Relaxed structures from a DFT study of a vacancy of Ga next to a vacancy of Sb in GaSb (F-43m)

They can include metastable forms and reference structures, such as a clean host or a free molecule. Learned potentials proposed many of the starting structures, and made any amorphous part.

A periodic cell (127 Ga and 127 Sb atoms), relaxed in r2SCAN:
254
Lattice="-12.2643 12.2643 12.2643 12.2643 -12.2643 12.2643 12.2643 12.2643 -12.2643" pbc="T T T"
Sb 10.739 10.729 -10.727
Ga 9.214 9.197 -9.187
Ga 9.196 15.322 -9.194
Sb 10.744 7.666 -7.661
Sb 7.669 10.732 -7.665
Sb 13.805 10.72 -7.662
Ga 9.22 6.139 -6.122
Ga 6.142 9.193 -6.134
Ga 12.272 9.192 -6.12
Ga 9.206 12.258 -6.13
Ga 6.13 15.33 -6.126
Sb 4.602 4.597 -4.597
Sb 10.743 4.6 -4.595
Sb 13.813 7.633 -4.629
Sb 7.67 7.665 -4.597
Sb 4.606 10.734 -4.603
Sb 10.738 10.732 -4.594
Sb 7.679 13.805 -4.602
Sb 4.607 16.869 -4.587
Ga 9.213 3.073 -3.064
Ga 6.142 6.128 -3.068
Ga 12.272 6.142 -3.07
Ga 18.377 6.111 -3.093
Ga 9.205 9.197 -3.064
Ga 15.321 9.177 -3.084
Ga 6.156 12.258 -3.075
Sb 4.6 1.531 -1.527
Sb 10.739 1.535 -1.532
Sb 7.669 4.597 -1.529
Sb 13.805 4.599 -1.542
Sb 19.923 4.597 -1.545
Sb 4.606 7.659 -1.527
Sb 10.738 7.668 -1.53
Sb 16.863 7.657 -1.545
Sb 7.68 10.737 -1.525
Sb 13.799 10.721 -1.54
Sb 4.673 13.881 -1.535
Sb 1.619 16.935 -1.535
Ga 3.415 11.973 -0.288
Ga 3.075 -0.01 0.01
Ga 9.207 0.002 -0.001
Ga 15.339 0.007 -0.007
Ga 21.471 -0.004 0.005
Ga 6.138 3.062 0.001
Ga 12.273 3.073 -0.007
Ga 18.398 3.063 -0.005
Ga 3.074 6.111 -0.008
Ga 9.206 6.132 -0.004
Ga 15.329 6.132 -0.005
Ga 0.013 9.151 0.014
Ga 6.157 9.187 -0.003
Ga 12.263 9.205 0.005
Ga 9.191 12.286 0.025
Ga 0.024 21.453 0.025
Ga 6.112 15.463 0.123
Ga 3.201 18.374 0.123
Sb 16.864 -1.53 1.533
Sb 1.534 1.527 1.535
Sb 7.667 1.528 1.534
Sb 13.798 1.532 1.53
Sb 19.931 1.532 1.531
Sb 4.604 4.593 1.538
Sb 10.736 4.598 1.533
Sb 16.864 4.598 1.529
Sb 1.539 7.631 1.54
Sb 7.679 7.66 1.544
Sb 13.798 7.665 1.531
Sb 10.731 10.737 1.537
Sb 7.646 13.806 1.544
Sb 1.543 19.908 1.544
Sb 4.673 10.726 1.62
Sb -1.536 16.935 1.62
Sb 4.395 16.657 1.72
Ga 6.042 18.304 2.99
Ga 0.009 -0.01 3.076
Ga 6.134 -0.008 3.066
Ga 12.262 -0.005 3.057
Ga 18.403 -0.002 3.065
Ga 3.067 3.06 3.067
Ga 9.196 3.068 3.06
Ga 15.331 3.065 3.062
Ga -0.009 6.111 3.075
Ga 6.13 6.136 3.069
Ga 12.265 6.136 3.065
Ga 18.391 6.124 3.073
Ga 3.054 9.174 3.055
Ga 9.199 9.211 3.077
Ga 15.324 9.194 3.071
Ga 9.174 15.34 3.079
Ga 3.078 21.436 3.079
Ga 6.112 12.383 3.203
Ga 0.122 18.374 3.202
Ga -0.29 11.973 3.417
Sb 4.396 13.982 4.397
Sb 1.719 16.658 4.397
Sb 16.866 -4.6 4.6
Sb 7.659 -1.548 4.6
Sb 13.795 -1.539 4.592
Sb -1.528 1.531 4.601
Sb 4.6 1.526 4.601
Sb 10.727 1.529 4.592
Sb 16.869 1.535 4.595
Sb -4.598 4.597 4.603
Sb 1.537 4.593 4.605
Sb 7.666 4.6 4.599
Sb 13.801 4.602 4.595
Sb -1.528 7.659 4.607
Sb 4.607 7.674 4.608
Sb 10.734 7.667 4.6
Sb -4.604 10.734 4.607
Sb 7.669 10.741 4.603
Sb 10.722 13.803 4.603
Sb -4.589 16.869 4.608
Sb 7.619 16.857 4.595
Sb 4.594 19.88 4.595
Sb 1.619 10.726 4.674
Sb -1.536 13.881 4.674
Ga 6.042 15.251 6.043
Ga 2.989 18.304 6.043
Ga 6.112 -3.096 6.113
Ga 12.259 -3.073 6.121
Ga 3.065 -0.008 6.135
Ga 9.193 -0.007 6.12
Ga 15.339 -0.011 6.114
Ga 0 3.062 6.139
Ga 6.126 3.07 6.127
Ga 12.255 3.072 6.114
Ga -3.07 6.127 6.143
Ga 3.068 6.136 6.131
Ga 9.195 6.14 6.13
Ga 15.332 6.128 6.138
Ga -6.135 9.193 6.143
Ga 6.141 9.218 6.142
Ga 12.26 9.204 6.135
Ga 9.194 12.27 6.145
Ga 3.202 12.384 6.113
Ga -6.127 15.331 6.131
Ga 0.122 15.463 6.113
Ga -0.004 9.186 6.158
Ga -3.076 12.258 6.158
Sb 13.803 1.537 7.634
Sb 1.543 13.805 7.647
Sb 7.636 13.81 7.637
Sb 4.594 16.856 7.619
Sb 7.658 -4.608 7.659
Sb 13.789 -4.609 7.657
Sb 4.599 -1.548 7.659
Sb 10.726 -1.54 7.662
Sb 1.534 1.528 7.668
Sb 7.657 1.523 7.657
Sb -1.53 4.597 7.67
Sb 4.599 4.6 7.667
Sb 10.736 4.604 7.662
Sb -4.598 7.665 7.671
Sb 1.543 7.66 7.681
Sb 7.667 7.668 7.668
Sb 13.807 7.677 7.663
Sb -7.666 10.732 7.67
Sb -1.526 10.737 7.681
Sb 4.603 10.742 7.669
Sb 10.734 10.736 7.671
Sb -4.603 13.805 7.68
Ga 12.259 -6.146 9.194
Ga 9.189 -3.077 9.19
Ga 15.352 -3.093 9.174
Ga -0.002 0.002 9.208
Ga 6.12 -0.007 9.193
Ga 12.278 0.011 9.153
Ga -3.065 3.073 9.214
Ga 3.059 3.068 9.197
Ga 9.173 3.086 9.174
Ga 15.319 3.052 9.178
Ga -6.123 6.139 9.221
Ga -0.005 6.132 9.207
Ga 6.129 6.14 9.196
Ga 12.26 6.155 9.189
Ga -9.188 9.197 9.215
Ga -3.065 9.197 9.206
Ga 3.076 9.212 9.2
Ga 9.2 9.203 9.201
Ga -6.131 12.258 9.207
Ga 0.024 12.286 9.192
Ga 6.144 12.27 9.195
Ga -9.195 15.322 9.197
Ga 3.078 15.34 9.175
Ga 9.18 15.319 9.181
Sb 13.795 -7.675 10.728
Sb 10.726 -4.605 10.727
Sb 13.769 -1.554 10.713
Sb 7.661 -1.54 10.727
Sb -1.533 1.535 10.74
Sb 4.591 1.529 10.728
Sb 10.712 1.502 10.713
Sb -4.596 4.6 10.744
Sb 1.532 4.598 10.737
Sb 7.661 4.604 10.737
Sb -7.662 7.666 10.745
Sb -1.53 7.668 10.739
Sb 4.599 7.668 10.735
Sb 10.739 7.678 10.74
Sb -10.728 10.729 10.74
Sb -4.595 10.732 10.739
Sb 1.537 10.737 10.732
Sb 7.67 10.736 10.735
Sb 4.602 13.803 10.723
Sb 10.724 13.797 10.724
Ga 11.974 3.414 11.976
Ga 12.262 -9.21 12.263
Ga 9.193 -6.146 12.26
Ga 6.12 -3.073 12.26
Ga 3.056 -0.005 12.262
Ga 9.152 0.011 12.279
Ga -0.008 3.073 12.274
Ga 6.113 3.073 12.256
Ga -3.071 6.142 12.273
Ga 3.064 6.136 12.265
Ga 9.189 6.155 12.261
Ga -6.121 9.192 12.273
Ga 0.004 9.205 12.263
Ga 6.134 9.204 12.261
Sb 10.727 -7.675 13.796
Sb 7.656 -4.61 13.79
Sb 10.711 -1.555 13.77
Sb 4.591 -1.539 13.796
Sb 1.529 1.532 13.799
Sb 7.632 1.537 13.804
Sb -1.543 4.599 13.806
Sb 4.594 4.602 13.802
Sb -4.63 7.633 13.814
Sb 1.53 7.665 13.799
Sb 7.662 7.677 13.808
Sb -7.663 10.72 13.806
Sb -1.541 10.721 13.8
Ga -0.008 0.007 15.34
Ga 6.113 -0.011 15.339
Ga 3.061 3.065 15.332
Ga 9.176 3.052 15.32
Ga -0.006 6.132 15.33
Ga 6.137 6.128 15.333
Ga -3.085 9.177 15.322
Ga 3.07 9.194 15.325
Ga 9.172 -3.094 15.353
Sb 4.599 -4.6 16.867
Sb 1.532 -1.53 16.865
Sb 4.594 1.535 16.869
Sb 1.528 4.598 16.865
Sb -1.546 7.657 16.864
Ga 3.064 -0.002 18.403
Ga -0.006 3.063 18.399
Ga -3.093 6.111 18.378
Ga 3.072 6.125 18.392
Sb 1.53 1.532 19.932
Sb -1.546 4.597 19.924
Ga 0.005 -0.004 21.472

A periodic cell (127 Ga and 127 Sb atoms), relaxed in HSE06:
254
Lattice="-12.2812 12.2812 12.2812 12.2812 -12.2812 12.2812 12.2812 12.2812 -12.2812" pbc="T T T"
Sb 7.675 10.744 -7.677
Ga 15.354 6.153 -6.115
Ga 6.144 9.201 -6.145
Ga 12.28 9.206 -6.144
Ga 9.219 12.276 -6.149
Sb 16.879 4.598 -4.593
Sb 7.675 7.671 -4.605
Sb 13.807 7.681 -4.591
Sb 10.747 10.744 -4.606
Sb 7.687 13.825 -4.618
Sb 4.611 16.892 -4.61
Ga 3.067 3.073 -3.063
Ga 6.14 6.134 -3.07
Ga 12.273 6.125 -3.072
Ga 18.42 6.139 -3.065
Ga 9.214 9.201 -3.075
Ga 6.171 12.26 -3.101
Sb 4.631 13.845 -1.562
Sb 1.564 16.912 -1.561
Sb 1.532 4.606 -1.528
Sb 7.672 4.6 -1.533
Sb 13.813 4.598 -1.537
Sb 19.952 4.603 -1.531
Sb 4.598 7.662 -1.529
Sb 10.747 7.671 -1.534
Sb 16.884 7.672 -1.53
Sb 7.68 10.739 -1.532
Ga 3.378 11.913 -0.308
Ga 3.073 0.01 -0.004
Ga 21.486 0.003 -0.001
Ga -0.008 3.078 0.008
Ga 6.132 3.073 0.003
Ga 12.273 3.062 -0.009
Ga 18.413 3.067 -0.003
Ga 3.047 6.148 0.023
Ga 9.211 6.132 -0.005
Ga 15.347 6.132 -0.003
Ga 6.152 9.185 -0.004
Ga 12.283 9.205 -0.001
Ga 9.231 12.272 -0.011
Ga 6.188 15.337 0.013
Ga 3.056 18.47 0.013
Sb 4.61 -1.527 1.532
Sb 16.881 -1.535 1.534
Sb 23.022 -1.53 1.538
Sb 1.535 1.54 1.534
Sb 7.674 1.535 1.531
Sb 13.816 1.535 1.53
Sb 19.955 1.538 1.534
Sb -1.538 4.615 1.541
Sb 4.598 4.606 1.537
Sb 10.746 4.601 1.534
Sb 16.895 4.614 1.536
Sb 1.525 7.694 1.545
Sb 7.681 7.661 1.543
Sb 13.819 7.674 1.534
Sb 10.751 10.741 1.538
Sb 7.71 13.811 1.539
Sb 4.631 16.912 1.505
Sb 1.53 19.992 1.54
Sb 4.612 10.667 1.623
Sb -1.614 16.894 1.622
Sb -1.33 10.951 1.729
Ga -2.981 9.3 2.992
Ga 9.219 -3.062 3.075
Ga 3.08 -3.05 3.079
Ga 0.001 0.005 3.069
Ga 6.143 0.007 3.073
Ga 12.282 0.001 3.065
Ga 18.424 -0.003 3.063
Ga 3.061 3.078 3.078
Ga 9.205 3.071 3.067
Ga 15.354 3.074 3.06
Ga 6.125 6.141 3.078
Ga 12.278 6.143 3.063
Ga -0.012 6.164 3.081
Ga 9.206 9.213 3.071
Ga 6.163 12.295 3.056
Ga 0.013 18.445 3.056
Ga -3.068 21.488 3.071
Ga 2.942 9.232 3.208
Ga -3.05 15.224 3.209
Ga 3.377 15.659 3.437
Sb 1.34 10.951 4.399
Sb -1.33 13.621 4.399
Sb 4.601 -4.601 4.612
Sb 10.747 -4.606 4.607
Sb 1.531 -1.53 4.61
Sb 7.675 -1.534 4.607
Sb 13.813 -1.54 4.6
Sb -1.535 1.54 4.604
Sb 4.601 1.536 4.605
Sb 10.741 1.532 4.6
Sb 16.891 1.538 4.597
Sb -4.599 4.619 4.604
Sb 1.528 4.615 4.607
Sb 7.671 4.604 4.604
Sb 13.818 4.61 4.597
Sb -1.53 7.722 4.6
Sb 4.593 7.674 4.607
Sb 10.743 7.675 4.604
Sb 7.665 10.739 4.611
Sb -4.559 10.751 4.599
Sb -4.607 16.875 4.607
Sb -1.542 19.946 4.611
Sb 4.612 13.728 4.683
Sb 1.447 16.894 4.683
Ga -2.981 12.358 6.05
Ga 9.214 -6.137 6.15
Ga 6.144 -3.067 6.15
Ga 12.279 -3.068 6.145
Ga 3.071 0.003 6.146
Ga 9.213 -0.001 6.145
Ga 15.362 -0.009 6.12
Ga 0.001 3.077 6.141
Ga 6.132 3.075 6.14
Ga 12.272 3.081 6.12
Ga 18.427 3.076 6.127
Ga 9.201 6.144 6.136
Ga 15.357 6.147 6.127
Ga -3.051 6.168 6.12
Ga -6.113 9.231 6.12
Ga 6.119 9.203 6.148
Ga 12.276 9.219 6.132
Ga 0.077 9.3 6.051
Ga 2.943 12.142 6.118
Ga 9.206 12.28 6.137
Ga -0.139 15.224 6.118
Ga -3.079 18.4 6.148
Ga 3.063 6.145 6.152
Ga -6.136 15.345 6.151
Ga 6.152 15.354 6.166
Sb 13.811 1.53 7.64
Sb 1.521 7.706 7.645
Sb -1.53 10.751 7.629
Sb -4.575 13.802 7.645
Sb 10.747 -7.677 7.679
Sb 7.674 -4.607 7.679
Sb 13.807 -4.62 7.669
Sb 4.604 -1.534 7.679
Sb 10.739 -1.542 7.686
Sb 16.882 -1.543 7.67
Sb 1.535 1.538 7.677
Sb 7.661 1.526 7.669
Sb -1.535 4.619 7.668
Sb 4.6 4.603 7.679
Sb 10.739 4.601 7.671
Sb -4.598 7.683 7.668
Sb 7.671 7.675 7.676
Sb 13.824 7.687 7.664
Sb -7.663 10.747 7.668
Sb 4.593 10.744 7.677
Sb 10.743 10.747 7.676
Sb 1.525 13.806 7.656
Sb 7.681 13.807 7.69
Sb -7.678 16.881 7.679
Sb -1.537 16.874 7.676
Ga 9.211 -9.207 9.218
Ga 12.273 -6.14 9.225
Ga 3.074 -3.07 9.219
Ga 9.202 -3.079 9.231
Ga 15.354 -3.097 9.198
Ga 0.007 -0.003 9.207
Ga 6.141 -0.008 9.225
Ga 12.294 0.014 9.187
Ga -3.058 3.076 9.204
Ga 3.072 3.067 9.218
Ga 9.185 3.073 9.198
Ga 15.337 3.056 9.162
Ga 6.134 6.14 9.211
Ga -6.131 6.15 9.201
Ga 0.01 6.16 9.191
Ga 12.26 6.171 9.18
Ga -9.206 9.224 9.204
Ga -3.05 9.231 9.183
Ga 3.063 9.199 9.205
Ga 9.201 9.215 9.206
Ga -6.121 12.292 9.191
Ga -0.012 12.27 9.186
Ga 6.125 12.273 9.21
Ga -3.082 15.345 9.205
Ga 3.046 15.328 9.202
Sb 10.746 -10.745 10.75
Sb 13.728 -1.614 10.738
Sb 10.667 1.447 10.738
Sb -1.527 1.538 10.741
Sb -4.602 4.611 10.74
Sb 1.533 4.614 10.737
Sb -7.67 7.68 10.74
Sb -1.535 7.683 10.732
Sb 4.6 7.672 10.748
Sb 10.738 7.681 10.75
Sb -4.599 10.747 10.732
Sb 1.528 10.744 10.736
Sb 7.671 10.747 10.747
Sb -7.667 13.815 10.737
Sb -1.537 13.81 10.736
Sb 4.597 13.814 10.745
Sb 10.743 -4.608 10.757
Sb 1.536 -1.535 10.75
Sb 7.673 -1.538 10.757
Sb 4.606 1.532 10.753
Sb 7.662 4.599 10.752
Ga 11.913 3.378 11.973
Ga 9.199 -6.136 12.287
Ga 6.145 -3.082 12.287
Ga 3.078 -0.008 12.289
Ga 6.149 3.047 12.304
Ga 0.01 3.074 12.277
Ga -3.058 6.147 12.275
Ga 3.072 6.133 12.284
Ga 9.185 6.153 12.278
Ga -6.135 9.224 12.275
Ga 0.002 9.21 12.274
Ga 6.132 9.211 12.276
Ga 12.272 9.232 12.27
Ga -3.071 12.283 12.274
Ga 3.061 12.273 12.272
Ga 12.142 -3.05 12.407
Ga 9.232 -0.14 12.407
Sb 7.705 -4.576 13.83
Sb 4.615 -1.537 13.822
Sb 1.539 1.535 13.815
Sb 7.694 1.525 13.826
Sb -1.527 4.61 13.813
Sb 4.606 4.598 13.818
Sb -4.594 7.687 13.807
Sb 1.535 7.674 13.812
Sb 7.661 7.682 13.824
Sb -1.534 10.747 13.811
Ga 9.209 -9.205 15.349
Ga 6.16 -6.121 15.341
Ga 3.076 -3.071 15.349
Ga 0.005 0.001 15.35
Ga 3.071 9.205 15.348
Ga 6.164 -0.012 15.362
Ga -3.05 3.081 15.36
Ga 3.078 3.062 15.359
Ga 0.007 6.143 15.354
Ga 6.141 6.126 15.359
Ga -6.111 6.171 15.372
Sb 4.618 -4.598 16.885
Sb 1.54 -1.534 16.885
Sb -1.53 1.532 16.891
Sb 4.615 1.528 16.888
Sb -4.601 4.601 16.893
Sb 1.536 4.601 16.886
Sb 4.604 7.671 16.885
Ga 3.076 0.002 18.422
Ga 0.002 3.071 18.427
Ga 3.074 6.132 18.421
Sb 1.538 1.535 19.958
Ga -0.003 0.007 21.488
Sb 1.537 -1.527 23.022

A periodic cell (127 Ga and 127 Sb atoms, charge -2), relaxed in HSE06:
254
Lattice="-12.2812 12.2812 12.2812 12.2812 -12.2812 12.2812 12.2812 12.2812 -12.2812" pbc="T T T"
Ga 12.275 12.279 -9.209
Sb 16.873 7.672 -7.67
Sb 7.678 10.731 -7.679
Sb 13.809 10.739 -7.673
Sb 10.74 13.818 -7.67
Ga 12.268 9.186 -6.154
Ga 15.349 6.138 -6.114
Ga 9.197 12.279 -6.135
Sb 4.612 4.611 -4.606
Sb 16.876 4.596 -4.581
Sb 7.668 7.675 -4.604
Sb 13.802 7.676 -4.589
Sb 10.734 10.734 -4.608
Sb 7.651 13.817 -4.595
Ga 3.069 3.081 -3.069
Ga 9.192 3.077 -3.068
Ga 12.257 6.131 -3.063
Ga 18.419 6.138 -3.061
Ga 6.119 6.166 -3.053
Ga 9.181 9.219 -3.058
Ga 12.278 12.274 -3.078
Ga 3.042 9.269 -3.021
Ga 6.093 12.293 -3.046
Sb 1.537 4.618 -1.531
Sb 7.656 4.618 -1.528
Sb 13.806 4.603 -1.53
Sb 4.575 7.707 -1.516
Sb 10.726 7.685 -1.529
Sb 7.633 10.76 -1.519
Sb 4.517 13.823 -1.517
Sb 10.74 13.811 -1.541
Sb 1.541 16.798 -1.517
Sb 7.664 16.884 -1.544
Sb 4.603 19.946 -1.544
Ga 9.201 0.002 -0.003
Ga 0 3.082 0.003
Ga 6.121 3.083 0.008
Ga 12.257 3.076 0
Ga 18.42 3.065 0
Ga 15.346 6.139 0
Ga 3.033 6.18 0.03
Ga 9.149 6.191 0.01
Ga 12.271 9.214 0.003
Ga 5.977 9.357 0.04
Ga 9.196 12.284 -0.002
Ga 6.132 15.314 -0.037
Ga 3.033 18.413 -0.037
Ga 0.002 21.477 -0.002
Ga 2.563 12.747 0.057
Ga 0.467 14.844 0.057
Sb 1.534 1.539 1.541
Sb 7.665 1.539 1.534
Sb 13.814 1.533 1.529
Sb 19.962 1.532 1.536
Sb -1.524 4.625 1.536
Sb 4.589 4.624 1.539
Sb 10.712 4.632 1.528
Sb 16.894 4.613 1.535
Sb 1.519 7.741 1.542
Sb 13.813 7.681 1.536
Sb 7.585 7.755 1.526
Sb 10.732 10.748 1.539
Sb 4.327 10.962 1.487
Sb 7.657 13.812 1.537
Sb -1.319 16.608 1.487
Sb 4.622 16.904 1.494
Sb 1.531 19.938 1.537
Sb -1.534 23.014 1.539
Sb -1.336 10.946 1.726
Ga -2.978 9.304 2.991
Ga 6.067 12.264 3.012
Ga -0.017 18.349 3.012
Ga 9.209 -3.072 3.07
Ga 6.127 0.001 3.065
Ga 12.278 -0.003 3.066
Ga 18.426 -0.012 3.065
Ga -3.058 3.08 3.058
Ga 3.067 3.083 3.082
Ga 9.2 3.078 3.07
Ga 15.353 3.072 3.061
Ga 12.269 6.145 3.065
Ga 0.003 6.188 3.071
Ga 6.116 6.17 3.08
Ga 9.179 9.217 3.071
Ga 2.97 9.335 3.15
Ga 12.279 12.275 3.072
Ga -2.947 15.251 3.15
Ga 9.204 15.341 3.065
Ga -3.064 21.461 3.071
Ga 3.059 21.485 3.065
Ga 3.333 15.614 3.38
Sb 1.32 10.955 4.421
Sb -1.327 13.602 4.421
Sb 7.662 -1.538 4.596
Sb 13.818 -1.54 4.598
Sb 4.608 1.538 4.614
Sb 10.741 1.537 4.598
Sb 16.888 1.53 4.595
Sb -4.589 4.618 4.592
Sb 1.531 4.625 4.605
Sb 7.665 4.616 4.602
Sb 13.811 4.607 4.595
Sb -1.528 7.724 4.603
Sb 4.571 7.719 4.579
Sb 10.731 7.678 4.603
Sb 13.818 10.74 4.611
Sb -4.558 10.754 4.603
Sb 7.627 10.753 4.586
Sb 10.739 13.809 4.608
Sb -4.562 16.853 4.579
Sb 7.671 16.873 4.611
Sb -1.528 19.908 4.586
Sb 4.601 13.736 4.682
Sb 1.455 16.882 4.682
Ga 9.207 -6.145 6.144
Ga 6.136 -3.074 6.144
Ga 12.278 -3.081 6.129
Ga 18.412 -3.069 6.148
Ga 3.068 -0.003 6.142
Ga 9.2 -0.003 6.129
Ga 15.34 0.01 6.139
Ga 0.003 3.08 6.137
Ga 12.291 3.059 6.139
Ga 18.438 3.075 6.111
Ga 9.212 6.131 6.148
Ga -3.048 6.169 6.117
Ga 3.074 6.166 6.139
Ga 15.356 6.157 6.111
Ga -6.112 9.234 6.117
Ga 6.12 9.2 6.143
Ga 12.279 9.197 6.147
Ga 0.077 9.299 6.066
Ga 2.941 12.15 6.118
Ga 9.186 12.268 6.127
Ga -2.982 12.358 6.066
Ga -0.131 15.222 6.118
Ga -6.115 15.355 6.139
Ga -3.081 18.401 6.143
Ga 15.35 -6.125 6.158
Ga 6.156 3.069 6.158
Ga 6.138 15.349 6.167
Sb 10.723 -1.558 7.641
Sb 16.906 4.625 7.624
Sb -1.533 10.748 7.646
Sb 10.748 -7.675 7.68
Sb 7.669 -4.612 7.675
Sb 13.814 -4.58 7.698
Sb 4.606 -1.533 7.68
Sb 16.868 -1.529 7.678
Sb 1.534 1.537 7.675
Sb 7.701 1.533 7.698
Sb 13.812 1.531 7.686
Sb -1.538 4.614 7.67
Sb 4.611 4.612 7.676
Sb 10.752 4.587 7.679
Sb -4.596 7.685 7.666
Sb 1.524 7.701 7.656
Sb 7.675 7.668 7.677
Sb 13.817 7.651 7.686
Sb -7.667 10.743 7.67
Sb 4.593 10.742 7.677
Sb 10.734 10.734 7.673
Sb -4.581 13.806 7.656
Sb 1.524 13.805 7.67
Sb 7.676 13.803 7.692
Sb -1.54 16.875 7.677
Ga 9.211 -9.21 9.218
Ga 12.273 -6.126 9.222
Ga 3.071 -3.07 9.218
Ga 9.203 -3.078 9.215
Ga 6.155 -0.008 9.222
Ga 12.242 -0.038 9.186
Ga -3.072 3.073 9.2
Ga 3.08 3.069 9.212
Ga 15.389 3.109 9.163
Ga -6.134 6.147 9.186
Ga 6.166 6.12 9.228
Ga 12.293 6.093 9.235
Ga 0.01 6.152 9.196
Ga -3.054 9.228 9.191
Ga 3.077 9.192 9.213
Ga 9.219 9.181 9.223
Ga -6.129 12.291 9.196
Ga -0.011 12.27 9.198
Ga 6.131 12.258 9.218
Ga 12.274 12.278 9.203
Ga 3.044 15.325 9.214
Ga 9.269 3.042 9.26
Sb 1.536 4.605 10.741
Sb -1.539 7.674 10.739
Sb -4.608 10.743 10.739
Sb 1.533 10.737 10.743
Sb 13.811 10.74 10.74
Sb -7.676 13.817 10.741
Sb -1.545 13.814 10.743
Sb 10.749 -10.749 10.751
Sb 7.677 -7.677 10.754
Sb 4.604 -4.604 10.754
Sb 10.75 -4.59 10.755
Sb 1.532 -1.532 10.751
Sb 7.691 -1.531 10.755
Sb 13.753 -1.49 10.796
Sb 4.618 1.537 10.75
Sb 10.791 1.472 10.796
Sb 7.707 4.575 10.765
Sb 10.759 7.634 10.762
Sb 4.618 7.656 10.753
Sb 7.685 10.727 10.752
Sb 4.603 13.807 10.752
Ga 9.21 -6.124 12.281
Ga 6.157 -3.071 12.281
Ga 3.082 0.001 12.284
Ga 6.18 3.033 12.311
Ga 0.003 3.062 12.274
Ga 9.357 5.977 12.321
Ga -3.072 6.133 12.271
Ga 3.083 6.121 12.289
Ga 6.191 9.149 12.291
Ga -6.148 9.21 12.271
Ga 0.002 9.201 12.278
Ga -9.22 12.285 12.274
Ga 3.075 12.257 12.282
Ga 9.214 12.272 12.284
Ga 12.168 -2.991 12.358
Ga 9.291 -0.113 12.358
Sb 7.707 -4.574 13.828
Sb 4.624 -1.524 13.817
Sb 1.539 1.534 13.822
Sb 7.741 1.519 13.823
Sb -1.539 4.594 13.81
Sb 4.624 4.589 13.82
Sb 7.755 7.585 13.807
Sb -4.606 7.675 13.808
Sb 1.539 7.665 13.815
Sb -7.687 10.742 13.81
Sb -1.539 10.742 13.81
Sb 4.632 10.712 13.809
Ga 6.161 -6.119 15.336
Ga 3.08 -3.058 15.339
Ga 0.001 6.128 15.346
Ga 6.188 0.004 15.352
Ga 3.083 3.067 15.363
Ga 6.17 6.116 15.361
Ga -6.131 6.151 15.367
Ga 3.078 9.2 15.351
Sb 4.618 -4.589 16.873
Sb 4.624 1.531 16.887
Sb 1.538 4.608 16.895
Sb -1.538 7.662 16.877
Sb 4.616 7.665 16.884
Ga 3.08 0.003 18.418
Ga -0.003 3.068 18.423
Sb 1.537 1.534 19.957
Ga 3.073 -3.072 21.482
